First-principles data

[PET-MAD-S 1.6 (machine-learned potential)] ordered Sn0.5Ge2.5N4 [R-3m, rhombohedral]: volume per atom = 10.5 Å3/atom